Calculated properties

Within r2SCAN+rVV10, the band of the O-C stretch of CH3 bonded to O (mixed with the Hf-O stretch of O bonded to C and Hf; the highest in wavenumber of 3 such; one mode per cell) at the reacting site after the step O-H* + Hf(OMe)4 → O-Hf(OMe)3* + MeOH on hydroxylated α-cristobalite SiO2(101) (single silanols, 4.9 OH/nm²) (lateral cell size 1.6 nm²) (remark: the product may have lower forms) is found to have a portion of the band attributable to the stated motion of 77 %.